First-principles data

| Formula | Space group | Case | Functional | Remark | Result |
|---|---|---|---|---|---|
| NaAg3ZrSe2S2 | #35 | - | r2SCAN+rVV10 | - | hole mass (harmonic mean over directions) 0.694 m_e; energy of mixing from NaAg3ZrSe4 and NaAg3ZrS4 in the P-43m structure -2.764 meV/atom |
| Sr2FeAlO6 | #123 | neutral oxygen vacancy (V(O)) (next to 1 Al and 1 Fe), 40 atoms/cell | PBEsol+DMFT | - | largest lasting moment of a d shell in the paramagnet 3.332 μB; largest instantaneous moment of a d shell 3.542 μB |
| SnGeSi10 | Pmm2 | In substituting for Sn, 1 in 4 | HSE06 hybrid DFT | doubtful | net spin moment of the cell 0.000 μB; largest spin moment on one atom 0.000 μB |
| (100) BaAu2AgGa surface | #119 | thickness t = 4.4 Å | PET-OMAD-S (machine-learned potential) | - | surface energy 0.7 J/m² |
| Au3Ag2CuIn2 | #8 | - | vdW-DF3-opt1 | - | density of states within about 0.2 eV of the Fermi level 0.283 states/eV per atom |
| (110) WPtNi surface | #107 | thickness t = 9.6 Å | r2SCAN meta-GGA | - | surface energy 2.8 J/m² |
| A15 V3Ge | #223 | chromium-on-vanadium substitution (Cr(V)), on 1 of 24 sublattice sites | r2SCAN meta-GGA | - | density of states within about 0.4 eV of the Fermi level 1.159 states/eV per atom |
| BiSb5Se6Te3 | #1 | - | HSE06+D3(BJ) | - | calculated widest gap near the Fermi level 0.828 eV; calculated gap between filled and empty levels 0.828 eV |
| CsBaTeF | #129 | - | vdW-DF3-opt2 | - | energy of formation -2.2 eV per atom |
| V2MoSi | #131 | - | r2SCAN meta-GGA | - | density of states within about 0.4 eV of the Fermi level 0.751 states/eV per atom; shear modulus (Hill average) 127.7 GPa; Young's modulus (Hill average) 322.6 GPa; elastic constant C11 421.1 GPa; elastic constant C12 131.0 GPa; elastic constant C13 128.5 GPa |
| HfPdNiAl | #187 | - | PET-OMat-S (machine-learned potential) | without LO-TO splitting | top optical phonon 329 cm⁻¹ |
| Fe2PtNi | #119 | - | DFT (PBEsol) | - | longitudinal speed of sound in a polycrystal 5.189 km/s; transverse speed of sound in a polycrystal 2.682 km/s; elastic Debye temperature 388.4 K |
| CeMnSi | #129 | germanium-on-silicon substitution (Ge(Si)), on 1 of 8 sublattice sites | HSE06 hybrid DFT | - | density of states within about 0.4 eV of the Fermi level 0.749 states/eV per atom |
| Ti2Fe3Sb2 | #160 | arsenic-on-antimony substitution (As(Sb)) (13-fold site), on 1 of 8 sublattice sites | r2SCAN+rVV10 | - | substitution energy -0.4 eV |
| LaIr2SnSb | #129 | - | DFT (PBEsol) | - | energy of formation -0.6 eV per atom |
| PdAgCu4Sn2 | #6 | - | r2SCAN meta-GGA | - | lattice constant a 4.787 Å; lattice constant b 4.412 Å; lattice constant c 5.757 Å |